Computed values

According to DFT-r2SCAN, an O atom (bonded to 1 In, 1 Ga and 1 Zn; 2.75 Å from the defect) at an O vacancy holding one H (charge -1; as H on metal; the missing O was bonded to 1 In, 1 Ga and 2 Zn; nearest metals Zn at 1.7 Å, Zn at 1.8 Å, Ga at 1.8 Å, In at 2.6 Å and Zn at 3.3 Å) in melt-quenched amorphous InGaZnO4 (quench rate 270 K/ps) (remark: such values missed their lab check; a learned potential made the glass; it may ionize in a larger cell; metals trap two of the electrons, and in HSE06 such forms are almost never as stable as charge +1; the sign means little, as η is near 1) has a ¹⁷O quadrupole coupling constant (C_Q) of 4.09 MHz and an EFG asymmetry parameter η of 0.93.